First-principles data

We ran r2SCAN meta-GGA on Sr2PtAl3 (No. 194) and found that its nearest neighbours (Pt–Al) is 2.71 Å and its nearest neighbours (Sr–Al) is 3.23 Å.
We ran r2SCAN meta-GGA on Hf3Ni5 (No. 63) and found that its absorption of a small sphere in water (400 to 700 nm) is 15 μm²/μm³ and its absorption of a small sphere in water (700 to 1350 nm) is 4.0 μm²/μm³.
When Hf6CrGa2 (No. 189) is calculated with r2SCAN meta-GGA, the states at Fermi level with spin-orbit coupling is 0.66 per eV per atom.
We ran r2SCAN+rVV10 on CsPbPuI6 (P312) and found that its energy above hull is 44 meV/atom, its cohesive energy is 3.06 eV/atom, its density is 4.90 g/cm³ and its formation energy with spin-orbit coupling is -1.197 eV/atom.
We ran r2SCAN+U+rVV10 on C2H6CoO6 (No. 14) and found that its electrons per atom (filled shells, O 2p) is 4.9 and its band centre from the valence band top (filled shells, O 2p) is -4.11 eV.
We ran r2SCAN meta-GGA on the 99Ru Mössbauer parameters of W8Ru (No. 139) and found that its isomer shift against Ru metal (Ru) is -0.07 mm/s, its quadrupole coupling (Ru) is 0.52 mm/s, its field gradient Vzz (Ru) is 6.69 ×10²¹ V/m² and its field gradient's asymmetry (Ru) is 0.00.
We ran r2SCAN meta-GGA on Ba3Ca2Au4 (C2/m) and found that its states at the Fermi level per eV per atom of its element (Ba 5d) is 1.12, its states at the Fermi level per eV per atom of its element (Ca 3d) is 0.53 and its states at the Fermi level per eV per atom of its element (Au 5d) is 0.045.
We ran r2SCAN+rVV10 on CrSn4Se8 (No. 166) and found that its mean Bader charge (Cr) is 1.19 e, its mean Bader charge (Sn) is 1.22 e and its mean Bader charge (Se) is -0.76 e.
We ran r2SCAN shifted to the HSE06 gap on RaOsF6 (No. 166) and found that its computed onset above band gap is 0.08 eV, its onset of direct absorption at 10 per μm is 6.72 eV, its direct absorption at 589 nm is 0.00 per μm and its efficiency of an ideal solar cell 0.5 μm thick by direct absorption is 4.1 %.
We ran r2SCAN meta-GGA on Na3Au2Sn4 (No. 12) and found that its volume is 24.9 Å³ per atom.
When Ag2PbMgCl6 (No. 146) is calculated with HSE06 hybrid DFT, the computed least direct gap is 4.53 eV, the computed band gap with spin-orbit coupling is 3.87 eV and the computed least direct gap with spin-orbit coupling is 3.95 eV.
We ran r2SCAN meta-GGA on MgRh2Ge (No. 225) and found that its plasma frequency is 4.42 eV, its rms Fermi velocity is 6.36 ×10⁵ m/s and its resistivity times mean free path is 18.2 ×10⁻¹⁶ Ω m².
When Na2LiAsSe4 (I-4) is calculated with r2SCAN+rVV10 shifted to the HSE06 gap, the refractive index at 589 nm (across c) is 2.61 and the refractive index at 589 nm (along c) is 2.47.
We ran r2SCAN+rVV10 on Ge5SbTe7 (Cm) and found that its energy of formation is -0.02 eV per atom.
We ran r2SCAN meta-GGA on Tl5SbO5 (No. 36) and found that its energy of formation is -1.04 eV per atom.
When CsPbBeCl5 (No. 15) is calculated with r2SCAN+rVV10, the field gradient Vzz (Be) is -0.028 ×10²¹ V/m², the field gradient's asymmetry (Be) is 0.50, the quadrupole coupling size (Be) is 0.036 MHz and the highest NQR line (Be) is 0.019 MHz.
When Cs5IF4 (C2/m) is calculated with r2SCAN+rVV10, the energy of formation is -2.63 eV per atom.
When Rh2NbAl (No. 123) is calculated with r2SCAN meta-GGA, the shear modulus is 114 GPa, the Young's modulus is 293 GPa, the Poisson ratio is 0.29, the density is 9.37 g/cm³, the hydrostatic bulk modulus is 228 GPa and the universal anisotropy index is 0.20.
When hexagonal Bi2Ge2Te5 is calculated with r2SCAN+rVV10, the mean electron mass is 0.19 electron masses.
When Rb2CaPaSe4 (No. 10) is calculated with r2SCAN+rVV10, the electron mass (along b) is 2.9 m_e, the electron mass (at 17° from the normal to the bc plane) is 13 m_e and the electron mass (at 17° from c) is 38 m_e.
We ran r2SCAN meta-GGA on BaGaIrO6 (No. 149) and found that its mean Bader basin volume (Ba) is 25.7 Å³, its mean Bader basin volume (Ga) is 7.1 Å³, its mean Bader basin volume (Ir) is 10.4 Å³ and its mean Bader basin volume (O) is 14.9 Å³.
When Pb2LaSbO6 (No. 148) is calculated with r2SCAN meta-GGA, the electrons per atom (filled shells, Pb 6s) is 1.8, the band centre from the valence band top (filled shells, Pb 6s) is -5.63 eV, the electrons per atom (filled shells, Pb 6p) is 0.9, the band centre from the valence band top (filled shells, Pb 6p) is -2.51 eV, the electrons per atom (filled shells, La 5d) is 1.2 and the band centre from the valence band top (filled shells, La 5d) is -3.17 eV.
We ran r2SCAN+rVV10 on BiInTeS2 (No. 11) and found that its electron mass within layers is 0.37 m_e, its electron density of states mass is 0.63 m_e, its effective density of conduction states at 300 K is 1.3e+19 per cm³, its distance to the next conduction band is 0.33 eV, its hole mass is 0.73 m_e and its hole mass within layers is 0.83 m_e.
When AgAl (No. 129) is calculated with r2SCAN meta-GGA, the nearest neighbours (Ag–Al) is 2.73 Å.